the O interstitial near the Al2O3/4H-SiC(0001) interface (0.4 Å into the amorphous Al2O3 from interface 2, the C face, (000-1), of 4H-SiC against Al2O3, bonded to 1 C + 2 Si at charge +2, bonded to 1 Al + 1 C at charge -2) was studied in TASK (remark: one site in one model; one charge is only metastable; the same calculation in HSE06 missed its lab check), where its transition level above valence band of 4H-SiC (+1/0) equals -0.55 eV.